DFT (PBE) gives LaRu2Si2 [I4/mmm] a density of states within about 0.2 eV of the Fermi level of 0.464 states/eV per atom.
PET-MAD-S 1.6 (machine-learned potential) predicts that WSiAs [P4/nmm] has an elastic constant C44 of 101.7 GPa, a Poisson's ratio (Hill average) of 0.288, a longitudinal speed of sound in a polycrystal of 5.187 km/s, a transverse speed of sound in a polycrystal of 2.829 km/s and an elastic Debye temperature of 378.6 K.